Formula  System  Method  Remark  Result
Si–Si bond breaking by F⁻ attack on SiH2F-SiH3 in water (cluster model for Si)  3 further explicit waters, etchant at 1 mol/L, an alternative to the lowest path found, associative path  r2SCAN-D4/SMD//B3LYP-D4  this method missed its lab check; rough, as a constrained structure stands in for a saddle  Gibbs free energy of activation ΔG‡ at 25 °C for the greatest climb from the reactants or any previously reached minimum 66.5 kJ mol⁻¹
aqueous cleavage of the Si-H bond of Si(OH)-H on an edge of a ten-atom cage cut from silicon and capped with H, as on a (100) face (a cluster model of silicon) by HF  3 further explicit waters, etchant at 1 mol/L, an alternative to the lowest path found, associative path  r2SCAN-D4/SMD//B3LYP-D4  this method missed its lab check  Gibbs free energy of activation ΔG‡ at 25 °C for the greatest climb from the reactants or any previously reached minimum 59.2 kJ mol⁻¹
the aqueous cleavage of the Si-N bond of Si(NH2)2(OH)-NHSiH3 (a cluster model of silicon nitride) by NH3  3 further explicit waters, etchant at 1 mol/L, associative path  PBE0-D3(BJ)/SMD//B3LYP-D4  this method missed its lab check; ωB97M-V's Si-N barriers are far below those from measured etch rates  Gibbs free energy of activation ΔG‡ at 25 °C for the greatest climb from the reactants or any previously reached minimum 83.1 kJ mol⁻¹; per-bond log10 TST rate (rate in s⁻¹) for 1 M etchant at T = 25 °C -1.8
aqueous cleavage of the Si-O bond of SiH-O at a corner of the cage Si4O6, whose other corners bear H (a cluster model of hydrogen silsesquioxane) by water (helped by H3PO4)  3 further explicit waters, etchant at 1 mol/L, associative path  PBE0-D3(BJ)/SMD//B3LYP-D4  this method missed its lab check; a lower path may exist  Gibbs free energy of activation ΔG‡ at 25 °C for the greatest climb from the reactants or any previously reached minimum 57.1 kJ mol⁻¹; per-bond log10 TST rate (rate in s⁻¹) for 1 M etchant at T = 25 °C 2.8
the aqueous cleavage of the Si-O bond of Si(OH)3-OZr(OH)3 (a cluster model of a silicate of Zr) by OH⁻  3 further explicit waters, etchant at 1 mol/L, an alternative to the lowest path found, associative path  PBE0-D3(BJ)/SMD//B3LYP-D4  this method missed its lab check; the metal has fewer neighbors than in many solids, so may react far more easily than its film; the metal may hold too few waters; forms with a further bridge, which can be much lower, were left out  Gibbs free energy of activation ΔG‡ at 25 °C for the greatest climb from the reactants or any previously reached minimum 82.5 kJ mol⁻¹
the aqueous cleavage of the Si-O bond of Si(OSi(OH)3)F2-OSi(OH)3 (a cluster model of SiO2) by HF with H3O⁺  3 further explicit waters, etchant at 1 mol/L, its parts already together, associative path  PBE0-D3(BJ)/SMD//B3LYP-D4  this method missed its lab check  Gibbs free energy of activation ΔG‡ at 25 °C for the greatest climb from the reactants or any previously reached minimum 47.6 kJ mol⁻¹; log10 of the Eyring rate constant per bond (s⁻¹) at 25 °C and 1 M preassociated etchant 4.4
the aqueous oxidation of the Si-Si bond of SiH3-SiH3 (a cluster model of silicon) by H2O2 with F⁻  3 further explicit waters, etchant at 1 mol/L, its parts already together, an alternative to the lowest path found, multistep oxidation  r2SCAN-D4/SMD//B3LYP-D4  this method missed its lab check  Gibbs free energy of activation ΔG‡ at 25 °C for the greatest climb from the reactants or any previously reached minimum 62.5 kJ mol⁻¹
the aqueous cleavage of the B-O bond of B(OH)2-OSi(OH)3 (a cluster model of borosilicate glass) by NH2OH (by its O)  3 further explicit waters, etchant at 1 mol/L, associative path  ωB97M-V/C-PCM//B3LYP-D4  this method missed its lab check  Gibbs free energy of activation ΔG‡ at 25 °C for the greatest climb from the reactants or any previously reached minimum 61.1 kJ mol⁻¹; per-bond log10 TST rate (rate in s⁻¹) for 1 M etchant at T = 25 °C 2.1
reaction Ga(OH)2(H2O)-PH2 + CH3COOH (aq, Ga-P cleavage, GaP cluster model)  3 further explicit waters, etchant at 1 mol/L, a path on which the metal first binds the new group  r2SCAN-D4/SMD//B3LYP-D4  this method missed its lab check; the metal has fewer neighbors than in many solids, so may react far more easily than its film; the metal may hold too few waters; ωB97M-V's barriers on metals are below measured ones  Gibbs free energy of activation ΔG‡ at 25 °C for the greatest climb from the reactants or any previously reached minimum 56.5 kJ mol⁻¹; per-bond log10 TST rate (rate in s⁻¹) for 1 M etchant at T = 25 °C 2.9
Si-Si bond cleavage in SiHF2-SiH3 (a cluster model of silicon) by OH⁻ in aqueous solution  3 further explicit waters, etchant at 1 mol/L, an alternative to the lowest path found, associative path  ωB97M-V/SMD//B3LYP-D4  this method missed its lab check; rough, as a constrained structure stands in for a saddle  Gibbs free energy of activation ΔG‡ at 25 °C for the greatest climb from the reactants or any previously reached minimum 49.0 kJ mol⁻¹
Si-Si bond cleavage in SiH(SiH3)(OH)-SiH3 (a cluster model of silicon) by HF2⁻ in aqueous solution  3 further explicit waters, etchant at 1 mol/L, associative path  r2SCAN-D4/SMD//B3LYP-D4  this method missed its lab check  Gibbs free energy of activation ΔG‡ at 25 °C for the greatest climb from the reactants or any previously reached minimum 59.3 kJ mol⁻¹; per-bond log10 TST rate (rate in s⁻¹) for 1 M etchant at T = 25 °C 2.4
the aqueous cleavage of the Si-Si bond of Si(SiH3)F2-SiH3 (a cluster model of silicon) by water (helped by ethylenediamine)  3 further explicit waters, etchant at 1 mol/L, associative path  ωB97M-V/SMD//B3LYP-D4  this method missed its lab check  Gibbs free energy of activation ΔG‡ at 25 °C for the greatest climb from the reactants or any previously reached minimum 40.1 kJ mol⁻¹; per-bond log10 TST rate (rate in s⁻¹) for 1 M etchant at T = 25 °C 5.8
bond-breaking attack of aqueous HF2⁻ on the Si–Cl bond of a Si(OSiH3)(OH)2-Cl cluster modeling a residual Cl impurity in SiO2  3 further explicit waters, etchant at 1 mol/L, associative path  DLPNO-CCSD(T)/CBS//B3LYP-D4 plus ωB97M-V/SMD solvation  this method missed its lab check  Gibbs free energy of activation ΔG‡ at 25 °C for the greatest climb from the reactants or any previously reached minimum 31.5 kJ mol⁻¹; per-bond log10 TST rate (rate in s⁻¹) for 1 M etchant at T = 25 °C 7.3
the aqueous cleavage of the Si-F bond of Si(OSiH3)2(OH)-F (a cluster model of fluorinated SiO2) by OH⁻  3 further explicit waters, etchant at 1 mol/L, associative path  DLPNO-CCSD(T)/CBS//B3LYP-D4 plus ωB97M-V/SMD solvation  this method missed its lab check  Gibbs free energy of activation ΔG‡ at 25 °C for the greatest climb from the reactants or any previously reached minimum 70.5 kJ mol⁻¹; per-bond log10 TST rate (rate in s⁻¹) for 1 M etchant at T = 25 °C 0.4
splitting of the silicon–fluorine bond of SiH(SiH3)2–F (a cluster mimicking silicon etched with a halogen) by solvent water with assistance from HF  3 further explicit waters, etchant at 1 mol/L, direct path with no adduct  LC-ωPBE-D3(BJ)/SMD//B3LYP-D4  this method missed its lab check  Gibbs free energy of activation ΔG‡ at 25 °C for the greatest climb from the reactants or any previously reached minimum 62.9 kJ mol⁻¹; per-bond log10 TST rate (rate in s⁻¹) for 1 M etchant at T = 25 °C 1.8
HF-mediated Ge–Si bond scission in the SiGe model cluster Ge(SiH3)F2-SiH3 in water  3 further explicit waters, etchant at 1 mol/L, direct path with no adduct  PBE0-D3(BJ)/SMD//B3LYP-D4  this method missed its lab check; ωB97M-V's barriers for Ge and SiGe are far above those from measured etch rates  Gibbs free energy of activation ΔG‡ at 25 °C for the greatest climb from the reactants or any previously reached minimum 164.2 kJ mol⁻¹; per-bond log10 TST rate (rate in s⁻¹) for 1 M etchant at T = 25 °C -16.0
hydrolysis of the Si–O bond in SiH(OH)2–OSiH3 (hydrogen silsesquioxane cluster model) in water  3 further explicit waters, in pure water, associative path  r2SCAN-D4/SMD//B3LYP-D4  this method missed its lab check  Gibbs free energy of activation ΔG‡ at 25 °C for the greatest climb from the reactants or any previously reached minimum 68.8 kJ mol⁻¹; log10 of the per-bond transition state theory rate in s⁻¹ at 25 °C in pure H2O 0.7
the aqueous cleavage of the Si-N bond of SiF3-N(SiH3)2 (a cluster model of silicon nitride) by OH⁻  3 further explicit waters, etchant at 1 mol/L, associative path  ωB97M-V/C-PCM//B3LYP-D4  this method missed its lab check; ωB97M-V's Si-N barriers are far below those from measured etch rates  Gibbs free energy of activation ΔG‡ at 25 °C for the greatest climb from the reactants or any previously reached minimum 84.9 kJ mol⁻¹; per-bond log10 TST rate (rate in s⁻¹) for 1 M etchant at T = 25 °C -2.1
aqueous reaction Si(NHSiH3)3-NH2 + HF + H3PO4 (Si–N cleavage, silicon nitride cluster model)  3 further explicit waters, etchant at 1 mol/L, its parts already together, associative path  r2SCAN-D4/SMD//B3LYP-D4  this method missed its lab check; ωB97M-V's Si-N barriers are far below those from measured etch rates  largest free energy barrier at 25 °C measured from the reactants or any preceding on- or off-pathway minimum 68.1 kJ mol⁻¹; log10 of the Eyring rate constant per bond (s⁻¹) at 25 °C and 1 M preassociated etchant 0.9
Si-Si bond breaking in Si(OSiH3)2(SiH3)-SiH3 (cluster model of Si with a native oxide overlayer, etchant: HF2⁻, solvent: water)  3 further explicit waters, etchant at 1 mol/L, associative path  LC-ωPBE-D3(BJ)/SMD//B3LYP-D4  this method missed its lab check; B3LYP-D4 and ωB97M-V disagree, so the saddle may be misplaced  Gibbs free energy of activation ΔG‡ at 25 °C for the greatest climb from the reactants or any previously reached minimum 78.7 kJ mol⁻¹; per-bond log10 TST rate (rate in s⁻¹) for 1 M etchant at T = 25 °C -1.0
hydrolysis of the Si–H bond of the silicon cluster model Si(SiH3)3-H in water  3 further explicit waters, in pure water, associative path  r2SCAN-D4/SMD//B3LYP-D4  this method missed its lab check  Gibbs free energy of activation ΔG‡ at 25 °C for the greatest climb from the reactants or any previously reached minimum 123.5 kJ mol⁻¹; log10 of the per-bond transition state theory rate in s⁻¹ at 25 °C in pure H2O -8.8
the aqueous oxidation of the Si-Si bond of Si(OH)F2-SiH3 (a cluster model of silicon) by H2O2  3 further explicit waters, etchant at 1 mol/L, multistep oxidation  r2SCAN-D4/SMD//B3LYP-D4  this method missed its lab check  Gibbs free energy of activation ΔG‡ at 25 °C for the greatest climb from the reactants or any previously reached minimum 30.3 kJ mol⁻¹; per-bond log10 TST rate (rate in s⁻¹) for 1 M etchant at T = 25 °C 7.5
aqueous cleavage of the Si-Si bond of Si(OSiH3)2(SiH3)-SiH3 (a cluster model of silicon under its native oxide) by HF  3 further explicit waters, etchant at 1 mol/L, an alternative to the lowest path found, associative path  r2SCAN-D4/SMD//B3LYP-D4  this method missed its lab check  Gibbs free energy of activation ΔG‡ at 25 °C for the greatest climb from the reactants or any previously reached minimum 86.3 kJ mol⁻¹
attack of H3PO4 in water that splits the Ga–N bond of [Ga(OH)3–NH2]⁻ (an anionic cluster modeling GaN in an alkaline environment)  3 further explicit waters, etchant at 1 mol/L, a path on which the metal first binds the new group  PBE0-D3(BJ)/SMD//B3LYP-D4  this method missed its lab check; the metal has fewer neighbors than in many solids, so may react far more easily than its film; the metal may hold too few waters; ωB97M-V's barriers on metals are below measured ones  Gibbs free energy of activation ΔG‡ at 25 °C for the greatest climb from the reactants or any previously reached minimum 38.9 kJ mol⁻¹; per-bond log10 TST rate (rate in s⁻¹) for 1 M etchant at T = 25 °C 6.0